## C12H8O4S4 (C2221), -1.2% biaxial strain in the (001) plane
r2SCAN+D3(BJ) results
me*: 1.69 m0

## trigonal AlSiO3 (P-31m), [1-100] axis strained uniaxially by -2%
SCAN results
me*: 2.41 m0

## tetragonal calcium titanate (P4mm)
DFT (LDA) results
me*: 0.60 m0

## SOI2 (P21/m)
r2SCAN+D3(BJ) results
me*: 1.03 m0

## BaPdS2 (Cmcm), -2% biaxial strain in the (001) plane
hybrid DFT (HSE06) results
me*: 0.52 m0

## C28H32CdO9 (C2), at 1.5 GPa
DFT (LDA) results
me*: 2.90 m0

## InGaZnO4 (R3m), +1.5% biaxial strain in the (10-10) plane
DFT (r2SCAN) results
me*: 0.22 m0
experimental value: unstrained InGaZnO4 (amorphous): electron mass = 0.34 m_e

## cubic Rb3CoH6 (Fm-3m), +2.4% equibiaxial strain in (111)
MS2 results
me*: 0.78 m0

## tetragonal ordered W0.75Mo0.25O3 (I4mm), under an applied pressure of 9 GPa
DFT (r2SCAN) results
remark: doubtful
me*: 0.26 m0

## chalcopyrite cadmium silicon phosphide
OFR2 results
me*: 0.35 m0

## monoclinic Cu2SiS3, +1.8% [100]/[010] shear strain
DFT (r2SCAN) results
me*: 0.27 m0

## rhombohedral CaMgPH (R-3m), under biaxial strain of +2% in the (0001) plane, other dimensions fixed
DFT-PBEsol results
me*: 0.48 m0

## monoclinic C10H4Cl2N4Se4 (P2_1/c), at the lattice parameters of C10H4Cl2N4S4
rVV10 results
me*: 0.64 m0

## Cs2HgSe2 (C2/m), +2.4% biaxial strain in the (001) plane, other dimensions held
WC results
me*: 0.37 m0

## γ-TeO2 (P212121), +4.5% shear strain between [010] and [100]
GLLB-SC results
me*: 0.78 m0

## monoclinic InSbS (C2/m)
TASK results
me*: 0.25 m0

## LaH2I (R-3m)
PBEsol+D3(BJ) results
me*: 1.53 m0

## Pb2HgS2Cl2 (C2/m), +2% biaxial strain in the (001) plane
DFT-PBEsol results
remark: doubtful: it relaxed to a cell whose proportions differ from the given one's by over 8%
me*: 0.48 m0

## cubic Na4Ta3NbO12 (Im-3m)
DFT (r2SCAN) results
remark: doubtful
me*: 0.43 m0

## Sn2GeS6 (R-3), at 2 GPa
r2SCAN+rVV10 results
me*: 0.37 m0

## CdSc2O4 (P-42m)
rSCAN results
me*: 0.48 m0

## orthorhombic C2N2Te3 (Pnma)
r2SCAN+rVV10 results
me*: 0.63 m0

## PtN2 (Pa-3), +0.5% uniaxial strain along [001]
mTASK results
me*: 0.49 m0

## triclinic C5H4N2O3S2 (P-1)
r2SCAN+D3(BJ) results
me*: 2.32 m0